Bi12MnO20 [C2] was studied in r2SCAN+U, where its magnetization equals 0.066 T. diyttrium carbide electride was studied in r2SCAN+rVV10, where its magnetization equals 0.049 T and its spin polarisation P(E_F) equals -6 %. Within r2SCAN meta-GGA, Cr2CuO6 [P-1] is found to have a magnetization of 0.11 T. Within r2SCAN meta-GGA, IrNiO4 [I41md] is found to have a magnetization of 0.20 T and a spin polarisation P(E_F) of 19 %. Within r2SCAN+rVV10, Cl2FRu [Immm] is found to have a magnetization of 0.15 T and a spin polarisation P(E_F) of -100 %. Within r2SCAN+rVV10, CaCe2Br6 [C2/m] is found to have a magnetization of 0.16 T.